Formula; Functional; Remark; Result
crystalline TaC on top of a-Al₂O₃; r2SCAN with HSE06 band edges; "a learned potential made the glass; doubtful"; ΦBp 4.597 eV
amorphous Sc0.8Mg0.2O1.4 on 4H-SiC; r2SCAN with hybrid band edges; a learned potential made the glass; valence band offset (VBO, barrier for holes) 2.186 eV
Co₃Sc on top of a-ZrO₂; r2SCAN with HSE06 band edges; "a learned potential made the glass; doubtful"; ΦBp 4.114 eV
crystalline Zr on top of a-ZrO₂, with 4.5 interfacial O atoms per nm²; r2SCAN with HSE06 band edges; "a learned potential made the glass; doubtful"; ΦBp 4.287 eV
Al3Y on amorphous SiO2; r2SCAN with HSE06 band edges; "a learned potential made the glass; doubtful"; ΦBp 5.547 eV
4H-SiC with an a-Si₀.₉Ta₀.₁O₁.₇₆N₀.₂ overlayer; r2SCAN with hybrid band edges; a learned potential made the glass; valence band offset (VBO, barrier for holes) 2.338 eV
amorphous Si0.9Y0.1O1.95 on GaN; r2SCAN with hybrid band edges; a learned potential made the glass; valence band offset (VBO, barrier for holes) 1.948 eV
BiOF(001) covered by V₂AlC(0001); r2SCAN+rVV10 with HSE06 band edges; this method failed a lab check: a barrier's change between two metals on one substrate; ΦBp 3.46 eV
Cr₃Ta on top of a-ZrO₂; r2SCAN with HSE06 band edges; "a learned potential made the glass; doubtful"; ΦBp 3.873 eV
largely disordered Ni₃Zr on top of a-HfO₂, with 2 interfacial O atoms per nm²; r2SCAN with HSE06 band edges; "a learned potential made the glass; doubtful"; ΦBp 4.008 eV
crystalline MoTiC₂ on top of a-HfSiO₄; r2SCAN with HSE06 band edges; "a learned potential made the glass; doubtful"; ΦBp 4.205 eV
largely disordered PbTa on top of a-HfO₂, with 2 interfacial O atoms per nm²; r2SCAN with HSE06 band edges; "a learned potential made the glass; doubtful"; ΦBp 3.755 eV
4H-SiC with an a-Nb₂Sr₂O₇ overlayer; r2SCAN with hybrid band edges; a learned potential made the glass; valence band offset (VBO, barrier for holes) 2.966 eV
largely disordered BeHf on top of a-Al₂O₃, with 2 interfacial O atoms per nm²; r2SCAN with HSE06 band edges; "a learned potential made the glass; doubtful"; ΦBp 4.953 eV
Ru₃Ta on top of a-Al₂O₃; r2SCAN with HSE06 band edges; "a learned potential made the glass; doubtful"; ΦBp 4.122 eV
crystalline Hf3MoN4 on amorphous HfO2 with 7 O/nm² between them; r2SCAN with HSE06 band edges; "a learned potential made the glass; doubtful"; ΦBp 3.13 eV
GaN with an a-Y₀.₅Zr₀.₅O₁.₅N₀.₁₇ overlayer; r2SCAN with hybrid band edges; a learned potential made the glass; valence band offset (VBO, barrier for holes) 0.664 eV
4H-SiC with an a-Hf₀.₇Ga₀.₃O₁.₃₅N₀.₃₄ overlayer; r2SCAN with hybrid band edges; a learned potential made the glass; valence band offset (VBO, barrier for holes) 1.193 eV
Bi₂S₃(100) covered by Rh₂P(110); r2SCAN+rVV10 with HSE06 band edges; this method failed a lab check: a barrier's change between two metals on one substrate; ΦBp 1.54 eV
crystalline W3ZrN4 on amorphous Al2O3; r2SCAN with HSE06 band edges; "a learned potential made the glass; doubtful"; ΦBp 3.767 eV
crystalline Nb₃MoC₄ on top of a-HfO₂, with 7 interfacial O atoms per nm²; r2SCAN with HSE06 band edges; "a learned potential made the glass; doubtful"; ΦBp 3.331 eV
4H-SiC with an a-Al₀.₇Be₀.₃O₁.₃₅ overlayer; r2SCAN with hybrid band edges; a learned potential made the glass; valence band offset (VBO, barrier for holes) 3.117 eV
crystalline MoV on amorphous HfSiO4 with 2 O/nm² between them; r2SCAN with HSE06 band edges; "a learned potential made the glass; doubtful"; ΦBp 4.607 eV
V₃Ni on top of a-SiO₂; r2SCAN with HSE06 band edges; "a learned potential made the glass; doubtful"; ΦBp 5.118 eV